Computed values

formula; symmetry; functional; remark; enthalpy of formation [eV/atom]
Ti3FeAl4; P4/mmm; HSE06; -; -0.3
As4CdGa2Sn; #121; HSE06; -; -0.3
Lu4C2SbAs; P-6m2; LAK; doubtful: it includes the strain energy of another functional's geometry; -0.8
CN5Ta5Ti; #156; r2SCAN+SOC; -; -1.2
ZrIr2In; Fm-3m; TM; -; -0.6
C4Ru2VW; #25; HSE06; doubtful: it includes the strain energy of another functional's geometry; 0.0
AgAlZr; #187; PBEsol; -; -0.3
Ag2InAuSn2; P-4m2; r2SCAN+rVV10; -; 0.1
ScO2; C2/m; r2SCAN; -; -3.2
pyrite-type P2Pt; #205; optB86b-vdW; doubtful: it includes the strain energy of another functional's geometry; -0.7
GeSi9Sn2; #156; r2SCAN; -; 0.1
SSc2; #129; r2SCAN; -; -1.4